Simulation summary

[r2SCAN] Pu₄As₃P (Pm3̄m, #221), ε_biax = +1.5% in the (001) plane (remark: doubtful: the cells may be in different spin or electronic states, so their differences needn't come from the stated change): density of states within about 0.2 eV of the Fermi energy = 0.852 states/eV per atom, spin polarisation in the vicinity of the Fermi level = 99.28 %, largest single-site spin moment (m_max) = 4.766 μB, strain energy E_s = -0.342 meV atom⁻¹
[mTASK] SnSc₂Se₂Te₂ (P1, #1): theoretical bandgap energy = 0.7 eV
[PBEsol] BeCdSnO4 (I-4): total (electronic + ionic) dielectric constant = 9
[sX-LDA] CaIn2Sb (P4/mmm), on the lattice of CaIn2Bi (remark: doubtful): mean Fermi speed = 7.282 10⁵ m/s